transition-state theory on optB88-vdW//r2SCAN+rVV10 predicts that the reaction [C2H3O2]* + Hf(MeCp)2Me2 → Me* + [C2H3O2]Hf(MeCp)2Me (Hf(MeCp)2Me2 = dimethylbis(methylcyclopentadienyl)hafnium) at a full inhibitor layer of acetic acid (bound by AcOH + OH* → C2H3O2* + H2O; 3.4 per nm²) on OH-terminated amorphous SiO2 (4.1 OH nm⁻²) (1.45 nm² periodic slab, gas held at 10 Pa) (remark: not checked against measurements; one patch of a glass that a learned potential made; the separated products may be too high; the slab has a lower form; with estimated vibrations) has an Arrhenius activation energy for desorption of the gaseous product at 250 °C of 1.36 eV and a log10(k_des/s⁻¹) of the gaseous product at 250 °C of 5.8.